Computed values

Task: estimate the GGA-PBEsol result for a neutral In interstitial in InAl5P6 [C222] (24-atom cell, from the pure elements).
Answer: E_form 3.8 eV

Task: estimate the HSE06 hybrid DFT result for the point defect Mg_Ni in D019 Ni3In (substituted fraction x = 1/18).
Answer: spin polarization near EF -18.43 %, total magnetization of the cell 8.437 μB and highest spin moment of any atom 0.779 μB

Q: What does rev-vdW-DF2 give for a Ta2Pd(001) slab [Fmmm, No. 69] (12.8 Å thick film)?
A: The work function is 5.2 eV.

Q: What does HSE06 hybrid DFT give for W6Mo3Cr3C7N5 [P1] (remark: doubtful: it includes the strain energy of another functional's geometry)?
A: The formation energy from the elements is 0.0 eV per atom.

Q: What does r2SCAN+SOC give for a Ba2Y2Bi2S(100) slab [I4/mmm, No. 139] (12.9 Å thick film)?
A: The work function is 2.6 eV.

Task: estimate the BEEF-vdW result for Pt2Al [Pnma, No. 62].
Answer: density of electronic states g(E) within roughly 0.4 eV on either side of the Fermi level 0.375 states/eV per atom

Task: estimate the HSE06 hybrid DFT result for a neutral Rh-on-Sn antisite in LuRhSn [P31m] (27-atom cell).
Answer: density of electronic states g(E) within roughly 0.4 eV on either side of the Fermi level 0.429 states/eV per atom

Task: estimate the HSE06 hybrid DFT result for Pt substituting for Rh in Nb6WRh [I4/mmm] (1 in 4).
Answer: density of electronic states g(E) within roughly 0.4 eV on either side of the Fermi level 0.579 states/eV per atom

Task: estimate the MACE-MPA-0+D3(BJ) (machine-learned potential) result for a neutral Si vacancy in Sn2GeSi3N8 [R3m] (28-atom cell, from the pure elements).
Answer: E_form 8.7 eV

Q: What does HSE06 hybrid DFT give for the point defect Se_Si (site 3 of 3) in moissanite-6H (carborundum) (substituted fraction x = 1/24)?
A: The substitution energy E_sub is 6.7 eV.

Q: What does HSE06 hybrid DFT give for GdPd2SiGe [Cmcm, No. 63]?
A: The calculated energy band gap is 0.0 eV.

Task: estimate the GGA-PBEsol result for a CdZn3O4(100) slab [I-42m, No. 121] (9.4 Å thick film).
Answer: surface energy per unit area 1.9 J/m²

Task: estimate the r2SCAN meta-GGA result for the neutral point defect Ge_Co in CaCoCuGe2 [I-4m2, No. 119] (relative to the pure elements, supercell of 25 atoms) (remark: doubtful: it includes the strain energy of another functional's geometry).
Answer: E_form 0.6 eV

Q: What does r2SCAN+SOC give for FrRb2Br3 [P-3m1]?
A: The calculated direct band gap is 4.451 eV.

Task: estimate the GGA-PBEsol result for the point defect In_Si in Zr6FeSi2 [P31m, No. 157] (substituted fraction x = 1/6).
Answer: density of electronic states g(E) within roughly 0.4 eV on either side of the Fermi level 1.032 states/eV per atom

Q: What does BEEF-vdW give for Cu2NiAlTe4 [I-42m]?
A: The volume per atom is 27 Å³/atom.

Task: estimate the DFT-LDA result for Sr2SbBr [I4_1/amd, No. 141] (remark: doubtful).
Answer: average high-frequency dielectric constant 7.023 and isotropically averaged refractive index n(λ → ∞) 2.650

Q: What does HSE06 hybrid DFT give for a Ca4ZrPd5(110) slab [P4/mmm, No. 123] (9.7 Å thick film)?
A: The work function is 3.1 eV.

Q: What does DFT-LDA give for the (001) surface plane of scheelite-type potassium tetraoxotechnetate(VII) (9.4 Å thick film)?
A: The electron affinity (EA) is 4.3 eV.

Q: What does r2SCAN meta-GGA give for the point defect B_Si (site 3 of 5) in Ta3Si5C8 [Pm, No. 6] (substituted fraction x = 1/10)?
A: The density of electronic states g(E) within roughly 0.4 eV on either side of the Fermi level is 0.321 states/eV per atom.

Task: estimate the r2SCAN+rVV10 result for PdGeSe3 [C2/m, No. 12].
Answer: harmonic average of the effective mass of holes over crystal directions 1.104 m₀ and median ħω of optical transitions 3.475 eV

Q: What does r2SCAN meta-GGA give for the neutral point defect V_Rh (site 2 of 4) in Ta2MoRh9 [P4/mmm, No. 123] (relative to the pure elements, supercell of 48 atoms)?
A: The E_form is 2.9 eV.

Q: What does r2SCAN meta-GGA give for a FrAlGe(101) slab [P4/nmm, No. 129] (7.9 Å thick film)?
A: The surface energy per unit area is 0.4 J/m².

Q: What does r2SCAN+SOC give for Sc3Zr2N4 [R-3m] (remark: doubtful: it includes the strain energy of another functional's geometry)?
A: The formation energy from the elements is -1.9 eV per atom.

Q: What does r2SCAN meta-GGA give for a Co3Pt5(110) slab [P4/mmm, No. 123] (3.8 Å thick film) (remark: doubtful: it includes the strain energy of another functional's geometry)?
A: The surface energy per unit area is 2.2 J/m².

Q: What does MS0 give for a neutral Rb interstitial in Rb3NiF7 [P4/mbm] (44-atom cell)?
A: The calculated widest band gap in the vicinity of the Fermi level is 1.218 eV and the calculated energy gap between occupied and unoccupied states is 0.000 eV.

Task: estimate the r2SCAN meta-GGA result for the point defect Sn_Po in La4PoTe3 [Pm-3m, No. 221] (substituted fraction x = 1/4).
Answer: density of electronic states g(E) within roughly 0.4 eV on either side of the Fermi level 0.670 states/eV per atom

Q: What does GGA-PBEsol give for Sr3RuO5 [Immm, No. 71]?
A: The density of electronic states g(E) within roughly 0.4 eV on either side of the Fermi level is 0.380 states/eV per atom, the spin polarization near EF is -11.10 % and the highest spin moment of any atom is 0.309 μB.

Task: estimate the HSE06 hybrid DFT result for the neutral point defect N_i in Nb7Mo5 [Cmmm, No. 65] (supercell of 24 atoms).
Answer: density of electronic states g(E) within roughly 0.4 eV on either side of the Fermi level 0.545 states/eV per atom

Task: estimate the DFT-LDA result for Pd2InSb [P2_1/c, No. 14].
Answer: density of electronic states g(E) within roughly 0.4 eV on either side of the Fermi level 0.306 states/eV per atom

Task: estimate the GGA-PBEsol result for La2YScO6 [P21/c].
Answer: me* 1.49 m₀

Q: What does v2-sregTM give for the (110) surface of NbWO4 [I41md] (9.8 Å film)?
A: The density of electronic states g(E) within roughly 0.2 eV on either side of the Fermi level is 0.302 states/eV per atom.